With r2SCAN, we obtain for LiBaPrO3 (P2_1/m, No. 11) a distance between the nearest lithium and oxygen atoms of 1.87 Å, a distance between the nearest praseodymium and oxygen atoms of 2.36 Å and a distance between the nearest barium and oxygen atoms of 2.69 Å.
With r2SCAN, we obtain for Y2Pt7Ga12 (P-6, No. 174) a distance between the nearest platinum and gallium atoms of 2.48 Å, a distance between the nearest yttrium and platinum atoms of 3.12 Å and a distance between the nearest yttrium and gallium atoms of 3.18 Å.
Calculations on Pd3Pt3Al2 (Pmmm) with r2SCAN yield a smallest palladium–palladium separation d_min of 2.73 Å, a distance between the nearest platinum and aluminum atoms of 2.73 Å and a distance between the nearest palladium and platinum atoms of 2.74 Å.
With r2SCAN, we obtain for Sc8Ni3 (C2/m) a distance between the nearest scandium and nickel atoms of 2.50 Å.
With r2SCAN, we obtain for Ca3HfRh4 (P4/mmm, No. 123) a distance between the nearest hafnium and rhodium atoms of 2.76 Å and a distance between the nearest calcium and rhodium atoms of 2.90 Å.
With r2SCAN, we obtain for Ti2Ni2IrPtAl2 (P-4m2) a distance between the nearest titanium and iridium atoms of 2.60 Å, a distance between the nearest titanium and nickel atoms of 2.60 Å, a distance between the nearest nickel and aluminum atoms of 2.61 Å and a distance between the nearest platinum and aluminum atoms of 2.62 Å.
With r2SCAN, we obtain for Sc3RuAl3Sn2 (P-62m) a distance between the nearest ruthenium and aluminum atoms of 2.61 Å, a distance between the nearest scandium and ruthenium atoms of 2.75 Å and a distance between the nearest aluminum and tin atoms of 2.79 Å.
Calculations on YbZn2(PO4)2 (P-1, No. 2) with r2SCAN yield a distance between the nearest phosphorus and oxygen atoms of 1.51 Å, a distance between the nearest zinc and oxygen atoms of 1.92 Å and a distance between the nearest ytterbium and oxygen atoms of 2.36 Å.
Calculations on C4H16Ga2MnN4S4 (C2/c, No. 15) with r2SCAN+rVV10 yield a distance between the nearest nitrogen and hydrogen atoms of 1.02 Å, a distance between the nearest hydrogen and carbon atoms of 1.09 Å, a distance between the nearest nitrogen and manganese atoms of 2.25 Å and a distance between the nearest gallium and sulfur atoms of 2.28 Å.
With r2SCAN+rVV10, we obtain for Ir(SH)Se (P3m1, No. 156) a distance between the nearest hydrogen and sulfur atoms of 1.36 Å, a distance between the nearest iridium and sulfur atoms of 2.36 Å and a distance between the nearest iridium and selenium atoms of 2.51 Å.
Calculations on SrAg2MnS4 (I-42m) with r2SCAN yield a distance between the nearest manganese and sulfur atoms of 2.29 Å, a distance between the nearest silver and sulfur atoms of 2.53 Å and a distance between the nearest strontium and sulfur atoms of 3.15 Å.
With r2SCAN, we obtain for Sr(BF4)3 (P63/m) a distance between the nearest boron and fluorine atoms of 1.38 Å and a distance between the nearest strontium and fluorine atoms of 2.50 Å.
With r2SCAN+rVV10, we obtain for C30H30N8O6 (P-1) a distance between the nearest hydrogen and nitrogen atoms of 1.02 Å, a distance between the nearest hydrogen and oxygen atoms of 1.04 Å, a distance between the nearest carbon and hydrogen atoms of 1.08 Å, a distance between the nearest carbon and oxygen atoms of 1.22 Å, a distance between the nearest carbon and nitrogen atoms of 1.29 Å and a smallest carbon–carbon separation d_min of 1.38 Å.
Calculations on Ba4IrAg2 (C2/m, No. 12) with r2SCAN yield a smallest silver–silver separation d_min of 2.87 Å and a distance between the nearest barium and iridium atoms of 3.00 Å.
With r2SCAN, we obtain for Sr2Pt3GeSi4 (P-4m2) a distance between the nearest platinum and silicon atoms of 2.44 Å, a distance between the nearest germanium and silicon atoms of 2.55 Å and a distance between the nearest strontium and silicon atoms of 3.27 Å.
With r2SCAN, we obtain for KTeOF3 (P4_2/n, No. 86) a distance between the nearest tellurium and oxygen atoms of 1.92 Å, a distance between the nearest tellurium and fluorine atoms of 2.01 Å and a distance between the nearest potassium and fluorine atoms of 2.62 Å.
With r2SCAN, we obtain for V4W3Mo4 (C2/m) a smallest vanadium–vanadium separation d_min of 2.61 Å, a distance between the nearest vanadium and molybdenum atoms of 2.66 Å, a distance between the nearest vanadium and tungsten atoms of 2.66 Å and a distance between the nearest tungsten and molybdenum atoms of 2.67 Å.
With r2SCAN, we obtain for Co2NiGa2 (Cmcm, No. 63) a distance between the nearest cobalt and gallium atoms of 2.46 Å and a distance between the nearest nickel and gallium atoms of 2.46 Å.
With r2SCAN, we obtain for LaGaV2O8 (P-3m1) a distance between the nearest vanadium and oxygen atoms of 1.65 Å, a distance between the nearest gallium and oxygen atoms of 1.95 Å and a distance between the nearest lanthanum and oxygen atoms of 2.52 Å.
With r2SCAN, we obtain for TiVMoZn (P4mm, No. 99) a distance between the nearest vanadium and molybdenum atoms of 2.61 Å, a distance between the nearest vanadium and zinc atoms of 2.69 Å and a distance between the nearest titanium and molybdenum atoms of 2.70 Å.
Calculations on In2SnBi2 (C2/m) with r2SCAN+rVV10 yield a smallest indium–indium separation d_min of 2.99 Å, a distance between the nearest indium and tin atoms of 3.01 Å and a distance between the nearest tin and bismuth atoms of 3.26 Å.
With r2SCAN, we obtain for SrYCuSe3 (Pnma) a distance between the nearest copper and selenium atoms of 2.44 Å, a distance between the nearest yttrium and selenium atoms of 2.85 Å and a distance between the nearest strontium and selenium atoms of 3.13 Å.
With r2SCAN, we obtain for Ca2N2F (C2/c, No. 15) a smallest nitrogen–nitrogen separation d_min of 1.33 Å, a distance between the nearest calcium and nitrogen atoms of 2.26 Å and a distance between the nearest calcium and fluorine atoms of 2.37 Å.
With r2SCAN+rVV10, we obtain for Tl2BaPuCl8 (P2/m, No. 10) a distance between the nearest plutonium and chlorine atoms of 2.70 Å, a distance between the nearest barium and chlorine atoms of 3.07 Å and a distance between the nearest thallium and chlorine atoms of 3.08 Å.
Calculations on C8H12CaN2O8 (P2_1/c, No. 14) with r2SCAN+rVV10 yield a distance between the nearest oxygen and hydrogen atoms of 0.98 Å, a distance between the nearest carbon and hydrogen atoms of 1.09 Å, a distance between the nearest carbon and oxygen atoms of 1.24 Å, a distance between the nearest carbon and nitrogen atoms of 1.33 Å and a distance between the nearest calcium and oxygen atoms of 2.32 Å.
Calculations on LaMgCu2 (R-3m) with r2SCAN yield a distance between the nearest magnesium and copper atoms of 2.68 Å and a distance between the nearest lanthanum and copper atoms of 2.87 Å.
With r2SCAN, we obtain for Ni2Cu13 (P-1, No. 2) a smallest nickel–nickel separation d_min of 2.48 Å, a distance between the nearest nickel and copper atoms of 2.49 Å and a smallest copper–copper separation d_min of 2.50 Å.
With r2SCAN+rVV10, we obtain for HgI2Br8 (C2/m, No. 12) a distance between the nearest mercury and bromine atoms of 2.43 Å, a distance between the nearest iodine and bromine atoms of 2.64 Å and a smallest bromine–bromine separation d_min of 2.66 Å.
With r2SCAN, we obtain for LaTl2Sn (P4/mmm, No. 123) a distance between the nearest lanthanum and tin atoms of 3.39 Å and a smallest thallium–thallium separation d_min of 3.39 Å.
Calculations on MgAu2Sb (P4/mmm) with r2SCAN yield a smallest gold–gold separation d_min of 2.73 Å and a distance between the nearest magnesium and antimony atoms of 2.88 Å.
Calculations on Sc2Mg3Hf2 (Cmmm, No. 65) with r2SCAN yield a smallest hafnium–hafnium separation d_min of 2.77 Å, a smallest magnesium–magnesium separation d_min of 3.11 Å and a smallest scandium–scandium separation d_min of 3.11 Å.
With r2SCAN, we obtain for Ni3Pt2 (Pm) a smallest nickel–nickel separation d_min of 2.46 Å and a distance between the nearest nickel and platinum atoms of 2.53 Å.